Crystal	Case	Functional	Remark	Lasting energy change (of the relaxed slab and whatever left it, at rest, over the untouched slab and the free projectile) [eV]
initially bare Si(100), with buckled dimers (p(2×2)), after adding 13.5 F per nm²	one impact of a neutral 15 eV Ar atom, incident along the normal, aimed at a point 0.1 Å from the highest atom, which is F, on a line that passes 0.10 Å from F 1.0 Å above the top and 1.01 Å from Si 0.2 Å below the top, slab at 0 K	DFT-r2SCAN	not checked against measurements; one trajectory, not a mean	3.63